Calculated properties

NbTa3 (#71), 8 GPa by PBEsol+DMFT → maximum long-time d-shell magnetic moment in the paramagnetic phase 0.109 μB, highest instantaneous on-site magnetic moment of the d electrons 1.721 μB, ratio of the quasiparticle effective mass to the band mass 1.027
Zr4RhCu (#65) by HSE03+SOC → calculated E_gap 0.00 eV
Li2SnGeSe3S (#8) by PBEsol (remark: without LO-TO splitting) → maximum zone-center phonon frequency (no LO-TO splitting) 373 cm-1
Nb3C2P (P63/mmc) by PBEsol → average volume per atom 12.5 A^3/atom
Ba5Te3SSe (#8) by r²SCAN+D3(BJ)-ATM → average volume per atom 39.6 A^3/atom
Na2CdGeSe4 (I-4) by r²SCAN → hole effective mass mh* harmonically averaged over directions 0.569 m₀
RaSr2Se3 (#164), biaxially strained by +2% in the (11-20) plane, cell otherwise fixed by r²SCAN → mean distance to the closest neighbouring atom 3.234 Å, minimum first-shell distance around Se 3.202 Å, longest Se–X distance (X = first-shell neighbor) 3.415 Å
MgZrIrGa (#216) by PBEsol → hole effective mass mh* harmonically averaged over directions 0.540 m₀, isotropic shear modulus μ (Hill approximation) 52.54 GPa, Young's modulus (Voigt–Reuss–Hill average) 141.2 GPa, single-crystal elastic constant C11 176.9 GPa, single-crystal elastic constant C12 138.2 GPa